First-principles data

1. bare Mo(110) surface, surface Mo atom (bonded to 10 Mo, and to Si of the adsorbate; 0.1 Å above the adsorbate-free surface's top heavy atom) beside reacted SiMe3(NMe2) (split into C4H12NSi (on Mo) and CH3 (on Mo)), coverage 0.89 per nm²: r2SCAN ΔSCF on r2SCAN+rVV10 geometries (remark: its lab check passed, but had no case like this; other products may be lower) BE(Mo 3d5/2) relative to the Fermi edge with single-line experimental calibration 227.79 eV, XPS chemical shift of Mo 3d5/2 from the substrate component -0.11 eV, initial-state component of the Mo 3d5/2 binding energy shift with respect to the substrate line 0.03 eV, final-state (screening) contribution to the Mo 3d5/2 binding energy shift from the substrate line -0.14 eV